Relaxed structures from a DFT study of As on Ga's site at the P core of the perfect 60° dislocation in GaP (F-43m)

They can include metastable forms and reference structures, such as a clean host or a free molecule. Learned potentials proposed many of the starting structures, and made any amorphous part.

The defect in the dipole's cell (AsGa287P288), relaxed in r2SCAN:
576
Lattice="18.2202 -18.9769 -0.8794 21.7806 18.9769 0.4988 0 0 15.4207" pbc="T T T"
P 23.85 -0.415 -0.22
P 22.116 -3.562 0.006
Ga 17.611 -2.767 -0.011
Ga 24.333 -2.757 0.01
P 20.063 -6.721 0.145
Ga 22.28 -5.93 0.129
P 15.461 -3.606 0.066
P 19.862 -16.21 0.194
Ga 15.511 -15.418 0.244
Ga 22.152 -15.412 0.199
P 22.303 -13.037 0.224
Ga 24.572 -12.265 0.246
Ga 17.87 -12.25 0.244
P 17.906 -9.888 0.242
P 24.62 -9.869 0.22
Ga 20.122 -9.088 0.205
P 26.878 -6.643 0.194
Ga 15.631 -5.952 0.194
P 29.165 -3.29 0.179
P 15.654 -13.059 0.298
Ga 13.526 -9.119 0.348
Ga 26.876 -9.066 0.259
P 13.464 -6.791 0.345
Ga 29.131 -5.753 0.258
Ga 11.182 -2.843 0.323
P 10.784 -0.552 0.371
P 11.33 -9.899 0.471
Ga 9.07 -6.052 0.496
P 9.025 -3.714 0.492
Ga 31.623 -2.632 0.47
P 38.901 -0.42 0.635
P 6.881 -6.796 0.687
P 32.254 -0.312 0.703
Ga 34.567 0.426 0.664
Ga 4.979 -2.755 0.849
P 35.067 2.76 0.801
Ga 33.122 6.766 0.917
P 5.563 -0.429 1.038
Ga 1.184 0.42 1.013
Ga 30.909 3.808 0.96
P 30.898 6.103 1.016
Ga 7.901 0.427 1.116
P 28.752 3 1.115
Ga 28.674 9.866 1.118
P 8.487 2.738 1.17
P 10.885 5.801 1.223
Ga 26.499 6.801 1.194
P 13.134 9.097 1.239
P 26.462 9.125 1.209
Ga 10.918 3.351 1.251
P 24.337 5.946 1.306
Ga 13.129 6.674 1.29
P 19.87 9.079 1.332
Ga 15.389 9.883 1.307
Ga 22.085 9.881 1.306
P 22.14 12.243 1.335
P 15.451 12.275 1.311
Ga 24.357 13.058 1.291
P 15.626 2.732 1.421
Ga 17.837 3.547 1.446
Ga 24.463 3.597 1.366
P 17.694 5.918 1.364
Ga 19.91 6.712 1.358
Ga 17.722 13.038 1.352
P 17.919 15.406 1.412
P 24.529 15.418 1.373
Ga 20.206 16.215 1.42
P 13.907 -0.504 1.529
P 22.314 2.75 1.456
Ga 16.044 0.374 1.621
P 20.527 -0.421 1.687
P 27.161 -0.338 1.707
Ga 22.695 0.405 1.668
P 18.752 -3.572 1.936
Ga 20.939 -2.768 1.905
P 25.571 -3.509 1.981
Ga 14.318 -2.813 1.967
Ga 27.827 -2.654 2.035
Ga 29.075 0.868 1.964
Ga 18.795 -15.407 2.129
P 21.243 -9.873 2.136
Ga 23.482 -9.083 2.138
P 16.74 -6.741 2.124
P 23.444 -6.702 2.073
Ga 18.931 -5.932 2.064
Ga 25.681 -5.893 2.099
P 16.548 -16.232 2.159
P 18.957 -13.042 2.165
Ga 14.602 -12.24 2.238
Ga 21.198 -12.245 2.152
P 27.997 -9.902 2.207
Ga 16.809 -9.093 2.173
P 30.265 -6.608 2.216
P 12.204 -3.707 2.243
P 14.614 -9.9 2.262
Ga 12.359 -6.022 2.28
Ga 10.21 -9.116 2.392
P 10.166 -6.794 2.416
Ga 32.556 -5.881 2.354
P 32.716 -3.494 2.405
Ga 35.065 -2.751 2.466
Ga 5.84 -5.968 2.636
Ga 8.125 -2.908 2.583
P 35.58 -0.417 2.58
Ga 37.87 0.403 2.572
P 5.933 -3.629 2.744
Ga 31.368 0.691 2.673
Ga 34.106 3.643 2.748
P 34.178 5.971 2.823
P 2.219 -0.401 2.933
P 31.904 2.962 2.858
P 8.776 -0.668 3.02
Ga 4.518 0.407 2.96
P 5.02 2.756 3.006
Ga 29.807 6.832 2.967
P 29.773 9.139 3.023
Ga 7.357 3.536 3.078
Ga 27.652 3.759 3.063
P 7.459 5.919 3.078
P 27.611 6.069 3.104
Ga 9.752 6.644 3.132
Ga 12.008 9.934 3.147
P 12.173 2.621 3.207
P 14.303 5.893 3.239
Ga 23.228 6.736 3.238
P 16.517 9.083 3.243
P 23.184 9.091 3.224
Ga 25.378 9.908 3.152
P 25.411 12.25 3.201
Ga 12.617 0.249 3.315
P 25.573 2.803 3.299
Ga 14.41 3.5 3.308
P 21.038 5.923 3.29
Ga 16.541 6.7 3.279
Ga 18.756 9.869 3.26
P 18.821 12.24 3.277
Ga 21.062 13.041 3.272
P 21.26 15.404 3.338
Ga 23.507 16.238 3.318
P 19.002 2.75 3.397
Ga 21.188 3.561 3.369
P 17.207 -0.423 3.59
P 23.85 -0.413 3.636
Ga 19.376 0.397 3.581
Ga 25.981 0.48 3.589
Ga 17.601 -2.769 3.837
P 15.446 -3.608 3.912
P 22.116 -3.561 3.861
Ga 24.333 -2.755 3.865
P 20.063 -6.722 4
Ga 15.625 -5.953 4.048
Ga 22.28 -5.929 3.984
P 29.165 -3.29 4.034
P 19.86 -16.211 4.051
Ga 15.513 -15.419 4.099
Ga 22.148 -15.414 4.056
P 22.302 -13.038 4.082
Ga 17.871 -12.251 4.099
Ga 24.568 -12.255 4.116
P 17.907 -9.889 4.096
P 24.617 -9.863 4.083
Ga 20.122 -9.088 4.061
Ga 26.875 -9.066 4.117
P 26.878 -6.642 4.051
Ga 29.131 -5.753 4.114
P 15.656 -13.06 4.151
Ga 13.521 -9.115 4.198
P 13.456 -6.788 4.193
Ga 11.18 -2.922 4.217
P 10.67 -0.647 4.152
P 11.316 -9.871 4.3
Ga 31.623 -2.633 4.326
Ga 9.098 -6.113 4.402
P 6.882 -6.784 4.537
P 9.078 -3.823 4.479
P 38.902 -0.42 4.491
Ga 34.569 0.424 4.519
P 32.255 -0.313 4.557
Ga 4.985 -2.746 4.703
P 35.07 2.757 4.653
Ga 30.91 3.81 4.815
Ga 33.116 6.787 4.758
P 5.524 -0.428 4.902
Ga 7.867 0.311 4.926
Ga 1.186 0.42 4.868
P 30.898 6.105 4.87
P 8.488 2.645 4.985
P 28.753 3.003 4.969
Ga 26.499 6.804 5.048
Ga 28.665 9.879 4.97
Ga 10.912 3.323 5.1
P 10.881 5.781 5.077
Ga 13.125 6.662 5.144
P 13.131 9.089 5.093
P 26.46 9.128 5.065
Ga 24.362 13.064 5.147
Ga 24.463 3.6 5.221
P 17.693 5.916 5.218
P 24.337 5.949 5.161
Ga 19.91 6.713 5.213
P 19.873 9.08 5.186
Ga 15.386 9.879 5.162
Ga 22.089 9.884 5.16
P 22.145 12.246 5.188
P 15.45 12.272 5.166
Ga 17.721 13.036 5.208
P 24.537 15.42 5.228
P 15.622 2.73 5.275
P 22.314 2.752 5.311
Ga 17.836 3.544 5.3
P 17.919 15.405 5.268
Ga 20.207 16.214 5.277
P 13.862 -0.509 5.364
P 20.53 -0.42 5.545
Ga 16.01 0.371 5.462
Ga 22.697 0.406 5.525
P 27.162 -0.337 5.562
P 18.747 -3.572 5.786
P 25.571 -3.508 5.836
Ga 14.338 -2.807 5.828
Ga 20.936 -2.768 5.757
Ga 29.076 0.869 5.818
P 23.442 -6.698 5.93
Ga 18.929 -5.931 5.917
Ga 27.827 -2.653 5.89
P 16.547 -16.232 6.016
Ga 18.795 -15.409 5.987
P 18.955 -13.043 6.023
Ga 21.196 -12.248 6.01
P 21.242 -9.874 5.993
Ga 16.808 -9.093 6.026
Ga 23.478 -9.078 5.997
P 16.738 -6.741 5.976
Ga 25.681 -5.892 5.954
Ga 14.601 -12.24 6.09
P 14.612 -9.901 6.11
P 27.995 -9.913 6.061
P 30.264 -6.612 6.07
Ga 12.367 -6.03 6.141
P 12.244 -3.712 6.125
Ga 32.554 -5.884 6.209
Ga 10.223 -9.153 6.26
P 10.193 -6.846 6.304
P 32.715 -3.496 6.26
Ga 35.064 -2.751 6.321
P 35.582 -0.416 6.437
Ga 37.873 0.402 6.429
Ga 5.842 -5.971 6.49
Ga 8.146 -2.968 6.486
Ga 31.368 0.69 6.525
P 5.935 -3.634 6.601
Ga 34.106 3.646 6.594
P 31.905 2.961 6.71
P 34.176 5.975 6.662
P 2.214 -0.402 6.793
Ga 4.507 0.409 6.832
Ga 29.804 6.834 6.82
P 8.764 -0.706 6.868
P 5.016 2.748 6.864
Ga 7.368 3.473 6.912
Ga 27.652 3.759 6.917
P 7.465 5.875 6.921
P 29.772 9.142 6.873
P 27.61 6.069 6.958
Ga 9.75 6.629 6.985
Ga 12.006 9.927 7.001
Ga 25.377 9.908 7.009
P 12.17 2.611 7.065
P 14.301 5.889 7.094
P 21.037 5.922 7.144
Ga 16.54 6.697 7.133
Ga 23.227 6.736 7.093
P 16.517 9.081 7.097
P 23.183 9.09 7.079
Ga 18.757 9.868 7.114
P 18.823 12.239 7.131
P 25.412 12.248 7.058
Ga 21.064 13.042 7.126
Ga 12.62 0.239 7.185
P 25.573 2.803 7.154
Ga 14.406 3.496 7.163
Ga 21.186 3.56 7.224
P 21.265 15.404 7.193
Ga 23.516 16.236 7.175
P 19 2.75 7.251
P 17.191 -0.425 7.434
Ga 19.364 0.396 7.431
Ga 25.982 0.48 7.444
P 23.852 -0.413 7.492
P 22.114 -3.56 7.715
Ga 17.612 -2.767 7.695
Ga 24.332 -2.756 7.72
Ga 22.277 -5.927 7.84
P 15.463 -3.607 7.771
P 19.861 -16.214 7.908
Ga 22.152 -15.422 7.919
P 22.303 -13.045 7.938
P 24.619 -9.874 7.93
Ga 20.119 -9.087 7.915
P 20.061 -6.72 7.854
P 26.877 -6.645 7.904
Ga 15.632 -5.954 7.904
P 29.165 -3.291 7.889
Ga 15.509 -15.417 7.954
P 15.651 -13.057 8.007
Ga 24.572 -12.272 7.957
Ga 17.868 -12.249 7.955
P 17.903 -9.887 7.952
Ga 26.874 -9.069 7.969
P 13.468 -6.798 8.049
Ga 29.131 -5.755 7.967
P 10.662 -0.661 7.996
Ga 13.528 -9.125 8.053
Ga 11.183 -2.931 8.08
P 11.333 -9.911 8.155
Ga 31.623 -2.632 8.18
Ga 9.101 -6.139 8.265
P 38.904 -0.421 8.349
P 6.88 -6.792 8.392
P 9.093 -3.851 8.383
P 32.254 -0.311 8.412
Ga 34.567 0.429 8.373
P 35.065 2.764 8.507
Ga 4.991 -2.757 8.562
Ga 33.125 6.757 8.612
Ga 1.19 0.417 8.732
Ga 30.909 3.805 8.667
P 30.898 6.099 8.72
P 5.528 -0.439 8.762
Ga 7.879 0.278 8.79
P 8.492 2.62 8.843
P 28.752 2.996 8.821
Ga 28.666 9.872 8.823
P 10.88 5.774 8.932
Ga 26.497 6.8 8.902
P 13.13 9.086 8.948
P 26.46 9.124 8.92
Ga 10.91 3.314 8.957
P 24.336 5.946 9.016
Ga 13.123 6.659 8.999
P 19.871 9.078 9.041
Ga 15.385 9.877 9.016
Ga 22.087 9.882 9.015
P 22.144 12.244 9.044
P 15.449 12.271 9.021
Ga 24.361 13.061 9.003
P 15.62 2.728 9.13
Ga 24.462 3.597 9.075
P 17.692 5.915 9.073
Ga 19.909 6.711 9.067
Ga 17.72 13.036 9.061
P 17.919 15.405 9.122
P 24.54 15.416 9.087
Ga 20.208 16.213 9.131
P 13.858 -0.511 9.227
P 22.313 2.751 9.165
Ga 17.834 3.543 9.155
Ga 16.009 0.369 9.316
P 20.526 -0.42 9.395
P 27.161 -0.34 9.417
Ga 22.694 0.405 9.378
P 18.753 -3.571 9.645
Ga 20.939 -2.767 9.614
P 25.57 -3.51 9.69
Ga 14.345 -2.812 9.682
Ga 27.826 -2.656 9.744
Ga 29.076 0.865 9.673
Ga 18.793 -15.407 9.841
P 21.241 -9.873 9.845
Ga 23.48 -9.084 9.846
P 16.74 -6.74 9.835
P 23.443 -6.703 9.782
Ga 18.93 -5.931 9.774
Ga 25.68 -5.894 9.808
P 16.546 -16.231 9.87
P 18.954 -13.042 9.876
Ga 14.6 -12.24 9.948
Ga 21.195 -12.246 9.861
P 27.996 -9.909 9.914
Ga 16.807 -9.092 9.884
P 30.265 -6.611 9.925
P 14.612 -9.901 9.972
Ga 12.373 -6.045 9.994
P 12.257 -3.728 9.977
Ga 10.234 -9.197 10.106
P 10.212 -6.9 10.142
Ga 32.555 -5.882 10.063
P 32.715 -3.495 10.114
Ga 35.064 -2.749 10.175
Ga 5.838 -5.983 10.346
P 35.579 -0.414 10.29
Ga 37.869 0.403 10.283
Ga 8.149 -3.005 10.371
Ga 31.368 0.691 10.382
P 5.932 -3.647 10.469
Ga 34.105 3.643 10.456
P 34.176 5.971 10.528
P 31.903 2.962 10.566
P 2.227 -0.408 10.655
Ga 4.534 0.387 10.71
P 5.025 2.737 10.725
Ga 29.804 6.82 10.671
P 29.774 9.125 10.722
P 8.753 -0.737 10.758
Ga 7.372 3.482 10.76
Ga 27.651 3.75 10.77
P 7.466 5.881 10.769
P 27.608 6.059 10.81
Ga 9.75 6.635 10.837
P 12.168 2.607 10.924
P 14.3 5.886 10.949
Ga 23.226 6.732 10.947
P 23.18 9.086 10.934
Ga 12.007 9.93 10.855
Ga 25.374 9.9 10.863
P 25.407 12.24 10.913
P 25.571 2.798 11.008
Ga 14.405 3.493 11.019
P 21.035 5.92 10.999
Ga 16.538 6.696 10.988
P 16.515 9.079 10.952
Ga 18.754 9.866 10.968
P 18.819 12.238 10.985
Ga 21.059 13.039 10.98
P 21.261 15.402 11.048
Ga 23.511 16.233 11.03
Ga 12.615 0.234 11.053
P 19 2.75 11.106
Ga 21.186 3.559 11.078
P 17.196 -0.424 11.286
P 23.849 -0.416 11.345
Ga 19.368 0.396 11.284
Ga 25.98 0.476 11.298
P 15.464 -3.602 11.631
P 22.116 -3.563 11.571
Ga 17.615 -2.766 11.552
Ga 24.332 -2.758 11.575
P 20.063 -6.721 11.71
Ga 22.28 -5.93 11.694
P 29.165 -3.291 11.744
P 19.862 -16.211 11.761
Ga 15.51 -15.417 11.81
Ga 22.153 -15.414 11.767
P 22.303 -13.039 11.789
Ga 24.573 -12.269 11.808
Ga 17.869 -12.249 11.81
P 17.905 -9.888 11.807
P 24.62 -9.872 11.784
Ga 20.12 -9.088 11.77
Ga 26.875 -9.068 11.823
P 26.877 -6.644 11.759
Ga 15.631 -5.95 11.762
Ga 29.131 -5.754 11.822
P 15.653 -13.058 11.863
Ga 13.524 -9.122 11.914
P 13.466 -6.793 11.913
Ga 11.193 -2.958 11.932
P 10.663 -0.696 11.855
P 11.328 -9.902 12.03
Ga 31.623 -2.632 12.035
Ga 9.117 -6.246 12.1
P 6.875 -6.827 12.239
P 9.132 -3.975 12.208
P 38.902 -0.42 12.202
Ga 34.567 0.427 12.229
P 32.253 -0.312 12.268
Ga 4.974 -2.778 12.431
P 35.066 2.76 12.365
Ga 30.909 3.807 12.525
Ga 33.123 6.764 12.479
P 5.57 -0.462 12.642
Ga 1.186 0.419 12.581
P 30.897 6.101 12.58
Ga 7.943 0.311 12.689
P 8.502 2.657 12.693
P 28.751 2.999 12.679
Ga 28.66 9.843 12.671
Ga 10.916 3.339 12.811
P 10.883 5.792 12.784
Ga 26.494 6.787 12.755
P 13.133 9.093 12.803
P 26.452 9.107 12.773
Ga 24.46 3.591 12.93
P 17.692 5.916 12.929
P 24.332 5.938 12.871
Ga 13.128 6.668 12.854
Ga 19.908 6.71 12.922
P 19.868 9.076 12.895
Ga 15.388 9.881 12.871
Ga 22.083 9.877 12.869
P 22.135 12.239 12.897
P 15.45 12.274 12.876
Ga 17.721 13.038 12.916
Ga 24.35 13.05 12.854
P 24.525 15.407 12.944
P 15.622 2.733 12.987
P 22.311 2.747 13.02
Ga 17.836 3.545 13.01
P 17.919 15.406 12.977
Ga 20.206 16.215 12.984
P 13.872 -0.499 13.084
P 20.526 -0.423 13.25
Ga 16.021 0.374 13.168
Ga 22.694 0.402 13.233
P 27.161 -0.339 13.272
P 18.752 -3.572 13.503
P 25.571 -3.51 13.546
Ga 14.348 -2.802 13.542
Ga 20.939 -2.77 13.47
Ga 29.075 0.866 13.529
P 23.444 -6.702 13.637
Ga 18.931 -5.932 13.629
Ga 27.826 -2.655 13.6
P 16.547 -16.231 13.725
Ga 18.794 -15.407 13.695
P 18.956 -13.042 13.731
Ga 21.197 -12.245 13.716
P 21.242 -9.872 13.7
Ga 16.808 -9.093 13.739
Ga 23.481 -9.083 13.701
P 16.741 -6.741 13.69
Ga 25.681 -5.893 13.663
Ga 14.601 -12.241 13.805
P 14.613 -9.901 13.828
P 27.997 -9.905 13.77
P 30.265 -6.609 13.78
P 12.257 -3.711 13.84
Ga 12.367 -6.031 13.854
Ga 32.555 -5.881 13.919
Ga 10.228 -9.177 13.987
P 10.204 -6.874 14.029
P 32.715 -3.494 13.97
As 7.985 -2.816 14.017
Ga 35.064 -2.75 14.031
P 35.579 -0.415 14.146
Ga 37.869 0.403 14.137
Ga 31.367 0.69 14.238
P 5.826 -3.789 14.331
Ga 34.105 3.643 14.313
P 31.903 2.962 14.423
P 34.177 5.971 14.388
P 2.22 -0.402 14.503
Ga 4.52 0.407 14.538
Ga 29.804 6.826 14.531
P 5.024 2.751 14.572
Ga 7.374 3.496 14.617
Ga 27.651 3.754 14.629
P 7.466 5.892 14.625
P 29.772 9.133 14.584
P 8.931 -0.449 14.717
P 27.608 6.064 14.669
Ga 9.752 6.64 14.693
Ga 12.008 9.933 14.711
Ga 25.351 9.864 14.717
Ga 27.574 12.883 14.698
P 12.181 2.654 14.776
P 14.309 5.906 14.806
Ga 16.545 6.706 14.844
Ga 23.218 6.717 14.803
P 16.52 9.088 14.808
P 23.161 9.065 14.79
Ga 18.759 9.871 14.824
P 18.822 12.241 14.841
P 25.362 12.192 14.764
Ga 21.063 13.042 14.837
Ga 12.702 0.301 14.928
P 25.571 2.801 14.864
Ga 14.416 3.518 14.875
Ga 21.183 3.553 14.934
P 21.028 5.911 14.855
P 21.259 15.405 14.903
Ga 23.506 16.239 14.884
P 18.997 2.746 14.962
P 17.197 -0.425 15.145
Ga 19.369 0.393 15.14
Ga 25.981 0.477 15.154
